Computed values

## MnSc3O7 [No. 4]
r²SCAN+U results
number of 3d electrons per manganese atom in filled states: 4.7
centre of gravity of the occupied Mn 3d states with respect to the top of the valence band: -3.70 eV
number of 3d electrons per scandium atom in filled states: 1.1
centre of gravity of the occupied Sc 3d states with respect to the top of the valence band: -2.62 eV
number of 2p electrons per oxygen atom in filled states: 4.9
centre of gravity of the occupied O 2p states with respect to the top of the valence band: -2.31 eV

## Ca4Ag2Au5 [No. 10]
r2SCAN results
interband contribution to ε2 at 3 eV: 5.5
interband contribution to ε2 at 5 eV: 5.0

## C10H22Br2N2 [C2/c]
r²SCAN+rVV10 results
number of 4p electrons per bromine atom in filled states: 5.7
centre of gravity of the occupied Br 4p states with respect to the top of the valence band: -0.43 eV

## MnZr2Se4 [C2/m]
HSE06 results
computed bandgap energy: 0.0 eV

## Re4Ge7 [No. 116]
r²SCAN shifted to the HSE06 gap results
computed absorption onset relative to the band gap: 0.26 eV
direct-transition absorption onset at α = 10 × 10⁴ cm⁻¹: 1.67 eV
589 nm absorption coefficient due to k-conserving transitions: 37 per μm
ideal solar conversion efficiency of a 0.5 micron thick PV cell without phonon-assisted absorption: 24.6 %

## Sr2Mg4Au3In [P-4m2]
r2SCAN results
bulk resistivity times mean free path along the axis where the product is largest: 32.1 ×10⁻¹⁶ Ω m²

## CoRh6Pt5 [Immm]
r2SCAN results
μ0M: 0.42 T
degree of spin polarisation at the Fermi energy: 10 %

## NbPd2Te3 [No. 11]
r²SCAN+rVV10 results
V/N: 25 Å³ per atom

## Cs2ReBr5Cl [No. 107]
r²SCAN+rVV10 results
size of the Re NMR quadrupolar coupling CQ: 172 MHz
frequency of the uppermost Re NQR line: 51.6 MHz
EFG Vzz (Cl): 14.7 ×10²¹ V/m²
asymmetry parameter η of the Cl EFG tensor: 0.00
size of the Cl NMR quadrupolar coupling CQ: 28.9 MHz
frequency of the uppermost Cl NQR line: 14.5 MHz

## Zr2V2SnSi [No. 99]
r2SCAN results
avg. Bader charge (Zr): 1.25 e
avg. Bader charge (V): 0.51 e
avg. Bader charge (Sn): -1.63 e
avg. Bader charge (Si): -1.89 e

## MnAl2Po4 [No. 121]
r²SCAN+rVV10 results
effective mass of holes in the a–b plane: 0.48 m0
hole effective mass along c: 3.8 m0

## MgRhAs [No. 189]
r2SCAN results
interband contribution to ε2 at 3 eV: 11
interband contribution to ε2 at 5 eV: 9.1

## FeSn3(PO4)6 [No. 146]
r²SCAN+U results
11 component of the elastic stiffness tensor in Voigt notation: 99.4 GPa
12 component of the elastic stiffness tensor in Voigt notation: 17.9 GPa
13 component of the elastic stiffness tensor in Voigt notation: 38.9 GPa
33 component of the elastic stiffness tensor in Voigt notation: 74.2 GPa
44 component of the elastic stiffness tensor in Voigt notation: 47.8 GPa
14 component of the elastic stiffness tensor in Voigt notation: -8.5 GPa

## SrCaN [No. 156]
r²SCAN+rVV10 results
11 component of the elastic stiffness tensor in Voigt notation: 89.8 GPa
12 component of the elastic stiffness tensor in Voigt notation: 26.3 GPa
13 component of the elastic stiffness tensor in Voigt notation: 4.4 GPa
33 component of the elastic stiffness tensor in Voigt notation: 55.4 GPa
44 component of the elastic stiffness tensor in Voigt notation: 1.6 GPa
14 component of the elastic stiffness tensor in Voigt notation: 1.2 GPa

## CaInSn2 [P4/mmm]
r2SCAN results
number of 5s electrons per indium atom in filled states: 1.4
band center ε_5s − EF of occupied In states: -5.02 eV
number of 5p electrons per indium atom in filled states: 2.0
band center ε_5p − EF of occupied In states: -3.32 eV
number of 5s electrons per tin atom in filled states: 1.6
band center ε_5s − EF of occupied Sn states: -6.85 eV

## BaSr2SnO5 [No. 71]
r²SCAN shifted to the HSE06 gap results
RI at 589 nm (along a): 1.92
nb(589 nm): 1.90
index of refraction along c at a wavelength of 589 nm: 1.92